DFT results

[transition-state theory on ωB97M-V//r2SCAN+rVV10] amorphous Si3N4 surface with 4.3 NH2 nm⁻² and 4.3 NH nm⁻², reaction N-H* + Hf(OtBu)4 → N-Hf(OtBu)3* + tBuOH (Hf(OtBu)4 = tetrakis(tert-butoxo)hafnium) at a full inhibitor layer of acetylacetone (enol) (bound by Hacac + NH2* → C5H7O2* + NH3; 3.4 per nm²), less one molecule per cell,, in-plane cell area 1.16 nm², pressure of the gas 10 Pa (remark: not checked against measurements; a higher saddle may lie on the way; crowded by its periodic images; its edge-sharing tetrahedra may be unusually reactive; one patch of a glass that a learned potential made; the slab has a lower form; with estimated vibrations): Arrhenius activation energy referenced to the adsorbed state at 250 °C = 3.84 eV, log10 of the rate constant from the adsorbed state in s⁻¹ at 250 °C = -23.9
[transition-state theory on ωB97M-V//r2SCAN+rVV10] amorphous SiO2 with 4.1×10¹⁴ OH/cm², reaction OH* + Hhfac → hfac* + H2O (Hhfac = hexafluoroacetylacetone (enol)), in-plane cell area 1.45 nm², pressure of the gas 10 Pa (remark: r2SCAN+rVV10 missed its lab check on sticking probabilities; one patch of a glass that a learned potential made; the slab has a lower form): Arrhenius activation energy referenced to the adsorbed state at 250 °C = 1.18 eV, log10 of the rate constant from the adsorbed state in s⁻¹ at 250 °C = -0.7, log10 of the reverse rate constant in s⁻¹ at 250 °C = 2.6, log10 of the fraction of impinging molecules that react at 250 °C = -11.3
[transition-state theory on rev-vdW-DF2//r2SCAN+rVV10] bare (111) face of copper, reaction [C2H5O]* + HfCp(NMe2)3 → NMe2* + [C2H5O]Hf(C5H5)(NMe2)2 (HfCp(NMe2)3 = (cyclopentadienyl)tris(dimethylamido)hafnium) at a full inhibitor layer of ethanol (bound by EtOH → C2H5O* + ½ H2; 4.7 per nm²), less one molecule per cell,, in-plane cell area 1.48 nm², pressure of the gas 10 Pa (remark: not checked against measurements; from a constrained structure, not a true saddle; with estimated vibrations): Arrhenius activation energy referenced to the adsorbed state at 250 °C = 0.63 eV, log10 of the rate constant from the adsorbed state in s⁻¹ at 250 °C = 6.7, log10 of the reverse rate constant in s⁻¹ at 250 °C = 3.1, log10 of the fraction of impinging molecules that react at 250 °C = -6.8
[transition-state theory on r2SCAN+rVV10] bare (110) face of tungsten, reaction Mo(NtBu)2(NMe2)2 → Mo(NtBu)2(NMe2)* + NMe2* (Mo(NtBu)2(NMe2)2 = bis(tert-butylimido)bis(dimethylamido)molybdenum) at a full inhibitor layer of 3-hexyne (bound by hexyne → C6H9* + ½ H2; 3.4 per nm²), in-plane cell area 1.48 nm², pressure of the gas 10 Pa (remark: not checked against measurements; a higher saddle may lie on the way; with estimated vibrations): Arrhenius activation energy referenced to the adsorbed state at 250 °C = 3.95 eV, lg(A/s⁻¹) for the forward reaction of the adsorbed reactant, T = 250 °C = 9.3, log10 of the rate constant from the adsorbed state in s⁻¹ at 250 °C = -28.8, log₁₀ of the forward reaction rate per surface site (s⁻¹) at 250 °C, back reaction ignored = -37.3
[transition-state theory on HSE06-D3(BJ)//r2SCAN+rVV10] amorphous TiO2 with 4.1 OH per nm², reaction O-H* + HfCl4 → O-HfCl3* + HCl, 1.46 nm² cell, gas at 10 Pa (remark: r2SCAN+rVV10 missed its lab check on sticking probabilities; one patch of a glass that a learned potential made; with estimated vibrations): Arrhenius activation energy referenced to the adsorbed state at 250 °C = 0.55 eV, log10 of the rate constant from the adsorbed state in s⁻¹ at 250 °C = 7.7, log10 of the reverse rate constant in s⁻¹ at 250 °C = 11.0, log10 of the fraction of impinging molecules that react at 250 °C = 0.0
[transition-state theory on HSE06-D3(BJ)//r2SCAN+rVV10] amorphous Ta2O5 with 4.7×10¹⁴ OH/cm², reaction O-H* + Hf(NMe2)4 → O-Hf(NMe2)3* + HNMe2 (Hf(NMe2)4 = tetrakis(dimethylamido)hafnium) at a full inhibitor layer of aniline (bound by aniline + OH* → C6H6N* + H2O; 3.9 per nm²), less one molecule per cell,, in-plane cell area 1.27 nm², pressure of the gas 10 Pa (remark: not checked against measurements; from a constrained structure, not a true saddle; one patch of a glass that a learned potential made; the slab has a lower form; the top may be a constrained point on the way into the layer; with estimated vibrations): Arrhenius activation energy referenced to the adsorbed state at 250 °C = 0.29 eV, log10 of the rate constant from the adsorbed state in s⁻¹ at 250 °C = 5.6, log10 of the reverse rate constant in s⁻¹ at 250 °C = 2.7, log10 of the fraction of impinging molecules that react at 250 °C = -6.7
[transition-state theory on rev-vdW-DF2//r2SCAN+rVV10] bare (0001) face of ruthenium, reaction [C5H6O2]H* + MoO2Cl2 → [C5H6O2]MoOCl2(OH)* at a full inhibitor layer of acetylacetone (enol) (bound by Hacac → C5H7O2* + ½ H2; 2.5 per nm²), in-plane cell area 1.57 nm², pressure of the gas 10 Pa (remark: not checked against measurements; with estimated vibrations): Arrhenius activation energy referenced to the adsorbed state at 400 °C = 0.07 eV, log10 of the rate constant from the adsorbed state in s⁻¹ at 400 °C = 12.7, log10 of the reverse rate constant in s⁻¹ at 400 °C = 4.0, log₁₀ of the forward reaction rate per surface site (s⁻¹) at 400 °C, back reaction ignored = 3.9
[transition-state theory on HSE06-D3(BJ)//r2SCAN+rVV10] amorphous Al2O3 with 7.2×10¹⁴ OH/cm², reaction [C5H7O2]* + Mo(PhEt)2 → [C5H7O2]Mo(PhEt)* + PhEt (Mo(PhEt)2 = bis(ethylbenzene)molybdenum) at a full inhibitor layer of acetylacetone (enol) (bound by Hacac + OH* → C5H7O2* + H2O; 3.6 per nm²), less one molecule per cell,, in-plane cell area 1.11 nm², pressure of the gas 10 Pa (remark: not checked against measurements; a lower path may exist; crowded by its periodic images; from a constrained structure, not a true saddle; one patch of a glass that a learned potential made; the slab has a lower form; with estimated vibrations): Arrhenius activation energy referenced to the adsorbed state at 250 °C = 3.28 eV, log10 of the rate constant from the adsorbed state in s⁻¹ at 250 °C = -19.4
[transition-state theory on r2SCAN+rVV10] Cu2O(100) surface bearing 5.6 bridging OH groups per nm², representing the native oxide of copper, reaction O-H* + WF6 → O-WF5* + HF, in-plane cell area 1.43 nm², pressure of the gas 10 Pa (remark: this method missed its lab check on sticking probabilities): Arrhenius activation energy referenced to the adsorbed state at 250 °C = 0.52 eV, lg(A/s⁻¹) for the forward reaction of the adsorbed reactant, T = 250 °C = 12.9, log10 of the rate constant from the adsorbed state in s⁻¹ at 250 °C = 7.9, log10 of the reverse rate constant in s⁻¹ at 250 °C = -0.3, log10 of the fraction of impinging molecules that react at 250 °C = -2.1
[transition-state theory on optB88-vdW//r2SCAN+rVV10] bare TiN(100), reaction Ru(C6H6)(chd) → Ru(chd)* + C6H6* (Ru(C6H6)(chd) = (benzene)(1,3-cyclohexadiene)ruthenium) at a full inhibitor layer of bis(dimethylamino)dimethylsilane (bound by SiMe2(NMe2)2 → SiC4H12N* + C2H6N*; 1.1 per nm²), 1.78 nm² cell, gas at 10 Pa (remark: not checked against measurements; an unconfirmed saddle; its electronic state is in doubt; with estimated vibrations): Arrhenius activation energy referenced to the adsorbed state at 250 °C = 1.68 eV, log10 of the rate constant from the adsorbed state in s⁻¹ at 250 °C = -3.2, log10 of the reverse rate constant in s⁻¹ at 250 °C = -0.3, log₁₀ of the forward reaction rate per surface site (s⁻¹) at 250 °C, back reaction ignored = -9.5
[transition-state theory on optB88-vdW//r2SCAN+rVV10] hydroxylated (-111) surface of monoclinic ZrO2, with 4.5 bridging OH groups per nm², reaction Ru(tmm)(CO)3 → Ru(tmm)(CO)2* + CO (Ru(tmm)(CO)3 = tricarbonyl(trimethylenemethane)ruthenium) at a full inhibitor layer of acetylacetone (enol) (bound by Hacac + OH* → C5H7O2* + H2O; 3.0 per nm²), less one molecule per cell,, in-plane cell area 1.33 nm², pressure of the gas 10 Pa (remark: not checked against measurements; a spectator ligand has slipped on or left its metal; the reference layer relaxed to a lower form; with estimated vibrations): Arrhenius activation energy referenced to the adsorbed state at 250 °C = 1.85 eV, log10 of the rate constant from the adsorbed state in s⁻¹ at 250 °C = -4.9, log10 of the reverse rate constant in s⁻¹ at 250 °C = 10.2, log10 of the fraction of impinging molecules that react at 250 °C = -16.3
[transition-state theory on ωB97M-V//r2SCAN+rVV10] amorphous HfO2 with 6.7×10¹⁴ OH/cm², reaction O-H* + PH2(tBu) → O-PH(tBu)* + H2 (PH2(tBu) = (tert-butyl)phosphine), in-plane cell area 1.19 nm², pressure of the gas 10 Pa (remark: r2SCAN+rVV10 missed its lab check on sticking probabilities; one patch of a glass that a learned potential made; other bonds change too; with estimated vibrations): Arrhenius activation energy referenced to the adsorbed state at 250 °C = 2.35 eV, log10 of the rate constant from the adsorbed state in s⁻¹ at 250 °C = -11.0, log10 of the reverse rate constant in s⁻¹ at 250 °C = 7.5, log10 of the fraction of impinging molecules that react at 250 °C = -18.8
[transition-state theory on r2SCAN+rVV10] bare (110) face of molybdenum, reaction InCp → In* + C5H5* (InCp = (cyclopentadienyl)indium), in-plane cell area 1.12 nm², pressure of the gas 10 Pa (remark: this method missed its lab check on sticking probabilities; a higher saddle may lie on the way; the adsorbed molecule has a nearly broken bond): Arrhenius activation energy referenced to the adsorbed state at 250 °C = 0.14 eV, lg(A/s⁻¹) for the forward reaction of the adsorbed reactant, T = 250 °C = 12.8, log10 of the rate constant from the adsorbed state in s⁻¹ at 250 °C = 11.4
[transition-state theory on HSE06-D3(BJ)//r2SCAN+rVV10] a-Si2N2O with mixed termination (1.7 NH2 + 3.4 OH + 3.4 NH per nm²), reaction O-H* + SiH3Cl → O-SiH3* + HCl, in-plane cell area 1.18 nm², pressure of the gas 10 Pa (remark: r2SCAN+rVV10 missed its lab check on sticking probabilities; its edge-sharing tetrahedra may be unusually reactive; one patch of a glass that a learned potential made; the slab has a lower form; with estimated vibrations): Arrhenius activation energy referenced to the adsorbed state at 250 °C = 0.63 eV, log10 of the rate constant from the adsorbed state in s⁻¹ at 250 °C = 5.7, log10 of the reverse rate constant in s⁻¹ at 250 °C = 6.7, log10 of the fraction of impinging molecules that react at 250 °C = -6.2
[transition-state theory on HSE06-D3(BJ)//r2SCAN+rVV10] amorphous InGaZnO4 with 6.9×10¹⁴ OH/cm², reaction Ru(tmm)(CO)3 → Ru(tmm)(CO)2* + CO (Ru(tmm)(CO)3 = tricarbonyl(trimethylenemethane)ruthenium) at a full inhibitor layer of (dimethylamino)trimethylsilane (bound by SiMe3(NMe2) + H* → SiC3H9* + C2H7N; 3.4 per nm²), less one molecule per cell,, in-plane cell area 1.16 nm², pressure of the gas 10 Pa (remark: not checked against measurements; from a constrained structure, not a true saddle; one patch of a glass that a learned potential made; the slab has a lower form; with estimated vibrations): Arrhenius activation energy referenced to the adsorbed state at 250 °C = 2.47 eV, log10 of the rate constant from the adsorbed state in s⁻¹ at 250 °C = -10.7, log10 of the reverse rate constant in s⁻¹ at 250 °C = 9.9, log10 of the fraction of impinging molecules that react at 250 °C = -23.5